Calculated properties

CaSiTeO6 in P-31c; TASK; calculated min. direct gap minus Eg (TASK mGGA) 0.16 eV
ScAl(BO3)2 in R-3, temperature: 300, grain: 20, mass of: Al, mass: 45.0; Boltzmann equation in the hybrid HSE06, with Al's mass set to 45; average κL at 300 K (HSE06 BTE, one element's mass modified) 18.86 W m-1 K-1; maximum directional κ_lat at T = 300 K from the phonon BTE with HSE06 force constants and an artificial mass for one element 20.17 W m-1 K-1; lowest directional κL at 300 K from the HSE06 phonon Boltzmann transport equation with one element's mass modified 16.24 W m-1 K-1; phonon thermal conductivity anisotropy (highest/lowest direction) at 300 K from the Boltzmann equation in HSE06, with mass substitution on one element 1.24; directionally averaged lattice thermal conductivity of the isotopically pure crystal at 300 K from the Boltzmann transport equation using HSE06, with an altered atomic mass for one element 19.00 W m-1 K-1; mean relative phonon linewidth at 300 K (BTE, HSE06, one element's mass changed) 0.91 %
WTe in P63/m, (13-40) surface; r2SCAN+rVV10; surface energy per unit area 0.19 J/m^2
Cs3LiZnSe2I2 in I-4m2; DFT-r2SCAN; cell volume per atom 35.3 Å3/atom
ordered PbAs0.25P0.75 in R-3; DFT-HSE06; calculated bandgap energy 1.30 eV
ZnGa2SnP4 in Pc; HSE06+D3; ΔEf -0.36 eV atom⁻¹
TaPtAl in Cmcm; Boltzmann equation in r2SCAN; r2SCAN BTE coherent share of κ_lat at 300 K 1.13 %; mean relative phonon linewidth at 300 K (BTE, r2SCAN) 0.94 %
Ca2MgBi2 in Pm; r2SCAN+rVV10; cell volume per atom 30.7 Å3/atom